Calculated properties

crystal; case; method; isotropic ¹⁷O hyperfine constant A_iso [MHz]; anisotropic part b of the ¹⁷O hyperfine interaction (A∥ = a_iso + 2b) [MHz]; C_Q(¹⁷O) [MHz]; asymmetry parameter η; integrated spin magnetization in the atom's Voronoi volume [electrons]; s-orbital spin population in the atom's PAW sphere [electrons]
m-hafnium oxide; nearest-neighbor C_O–Ta_Hf pair, charge +2, spin 1/2, on the O site with 3 Hf at a mean 2.08 Å, about C1 symmetry, nucleus: O with 1 Ta at 2.01 Å and 2 Hf at 2.11 to 2.20 Å, 2.6 Å from the atom with the most spin; DFT-HSE06; -13.9; -8.70; -2.06; 0.45; 0.057; 0.002